Simulation summary

At the r2SCAN level, Mo2WNbTe8 (P-6m2) shows a calculated electronic band gap of 0.00 eV.
According to r2SCAN+rVV10, a neutral vacant mercury site (Va_Hg) (next to 3 S and 1 Se) in ordered Hg0.5Zn0.5S0.5Se0.5 (P3m1) (32-atom cell, from the pure elements) (remark: doubtful) has an E_f of 1.82 eV.
According to r2SCAN+D3(BJ), the (11-20) surface of ZnSiN2 (P3m1) (13.8 Å film) has an E_surf of 1.37 J/m².
According to PBEsol, the (11-20) face of ordered In0.4Al0.6As0.8Sb0.2 (R3m) (6.3 Å film) has an EA of 4.84 eV.
According to HSE03, the (010) face of Ga3InAl2Sb6 (Cm) (19.7 Å film) has a calculated electronic band gap of 0.96 eV.
According to PBEsol, a bismuth substitutional on hafnium (Bi_Hf) (site 2 of 4) in TiHf4C2N3 (Cm) (1 in 12) has a substitutional energy of 8.12 eV.
At the PET-OMat-S (machine-learned potential) level, Sn substituting for In (site 3 of 3) in In5P3As2 (Cm) (1 in 15) shows a substitutional energy of 0.46 eV.
As measured, bulk AlAgS2 (chalcopyrite, I-42d) has a band gap of 3.13 eV. According to PBEsol+D3(BJ), the (110) face of chalcopyrite AlAgS2 (I-42d) (4.0 Å film) has a calculated lowest direct bandgap of 2.982 eV.
According to r2SCAN+D3(BJ), the (001) surface of fcc La (Fm-3m) (7.7 Å film) has a DOS near EF (about ±0.2 eV) of 1.324 states/eV per atom.
According to Stillinger-Weber (force field), ordered ZnSe0.8Te0.2 (R3m) has a volume of 24.0 A^3/atom.
At the r2SCAN level, the (11-20) face of ordered ZnS0.5Se0.5 (R3m) (7.9 Å film) shows an EA of 3.58 eV.
As measured, Pd (Fm-3m) has a work function of 5.12 eV (given as chemical potential of solid metal). According to optB86b-vdW, the (0001) face of hexagonal close-packed Pd (9.1 Å film) has a WF of 5.51 eV.